According to PBEsol, a neutral silicon vacancy (V_Si) in Cu2SiTe4 [I-42m, no. 121] (supercell size: 35 atoms, reference: pure elements) has a formation energy of 1.3 eV.

At the MACE-MPA-0 (machine-learned potential) level, PbCaBa2Se4 [P2/m, no. 10] shows a shear modulus (Hill average) of 23.72 GPa, a Young's modulus (Hill average) of 59.58 GPa, a highest zone-centre vibration of the computed cell of 167.1 cm⁻¹, a Poisson's ratio (Hill average) of 0.256, a longitudinal speed of sound in a polycrystal of 3.687 km/s and a transverse speed of sound in a polycrystal of 2.112 km/s.

At the HSE06 level, Ga3AlBa2Se8 [Pm, no. 6] shows a calculated band gap of 3.1 eV.

According to r²SCAN+D3(BJ)-ATM, a copper substitutional on gold (Cu_Au) in AlAuTa2 [Immm, no. 71] (1 out of 9) has a density of states within about 0.4 eV of the Fermi level of 0.549 states/eV per atom.